crystal & system & method & remark & result \\
\hline
aqueous-phase attack of the HF$_{2}$⁻ ion that cleaves the Si–N bond of Si(NH$_{2}$)$_{3}$-NH$_{2}$ (a cluster representing silicon nitride) & microsolvated by 6 extra waters, 1 mol/L etchant, associative route & PBE0-D3(BJ)/SMD//B3LYP-D4 & this method missed its lab check; ωB97M-V's Si-N barriers are far below those from measured etch rates & Gibbs free energy barrier at 25 °C (largest rise from the reactants or any preceding minimum) 27.4 kJ mol⁻¹; log10 of the pseudo-first-order Eyring rate constant per bond in s⁻¹ at 25 °C and 1 mol/L etchant 8.0 \\
amorphous Ga-Zn mixed oxide with a molar Ga-to-Zn ratio of 5:1 & Ga atom (neighbours O at 1.87, 1.88, 1.91, 1.92 and 2.03 Å; nearest metal Ga at 2.81 Å), defect-free quenched configuration #4 & r2SCAN ΔSCF & not checked against measurements; a learned potential made the glass & ΔBE(Ga 2p) relative to the Ga mean in the defect-free film -0.28 eV \\
interstitial H in amorphous In-Mg oxide (In:Mg = 5:1) & mean over sites & DD-PBE0 & a learned potential made the glass; not checked against measurements; leaves out levels buried in the valence band, so may be too shallow; some of its traps are shallow in r2SCAN, and may ionise in a larger cell & filled Kohn–Sham defect state relative to the conduction-band bottom, charge -1, hydroxyl neighbouring two trapped electrons -1.34 eV \\
polar Pca2₁ phase of ZrO$_{2}$ with 3.12 cat.% Be and compensating vacancies on 1.56% of O sites & (111) film, biaxial strain ε = -2%, one quasi-random cation arrangement in a Zr$_{31}$BeO$_{63}$ cell & HSE06 on r2SCAN+rVV10 geometries & not checked against measurements & calculated band gap (counting any defect levels) 5.09 eV \\